DFT results

compound, system, theory, remark, shortest edge of the pseudocubic cell [Å], middle edge of the pseudocubic cell [Å], longest edge of the pseudocubic cell [Å]
"Hf0.5Zr0.5O2 (monoclinic, P21/c)", "Hf16Zr16O64 SQS supercell, one configuration, matched to the polar phase's (111) plane at 0% biaxial strain, own lowest-energy orientation", PBEsol, not checked against measurements; the monoclinic phase is strongly distorted, 5.071, 5.174, 5.393